Simulation summary

| Compound | Symmetry | System | Functional | Remark | Result |
|---|---|---|---|---|---|
| ordered Ga0.5Al0.5P0.5Sb0.5 (11-20) | R3m, no. 160 | 8.2 Å film | LDA | - | surface energy 0.66 J/m² |
| rock salt ClLi (001) | Fm-3m, no. 225 | 5.1 Å film | PBEsol | - | ionization energy 7.13 eV |
| MoSeTe | R3m | sheet, 1 layer | LDA | doubtful | electron affinity 4.39 eV |
| Al2InSb3 (11-20) | P3m1, no. 156 | 9.0 Å film | PBE | - | surface energy 0.45 J/m² |